[r2SCAN+rVV10] Li₆ZnTe₄ (lithium zinc telluride) (P6₃mc): formation energy from the elements = -1.00 eV/atom
[r2SCAN+rVV10] Ga₂Se₂S (Imm2): formation energy from the elements = -0.73 eV/atom
[r2SCAN+D4] ScSeCl (Pmmn): formation energy from the elements = -2.20 eV/atom
[r2SCAN] Ni-Pt-Zn compound NiPtZn₂ (P4/mmm): formation energy from the elements = -0.42 eV/atom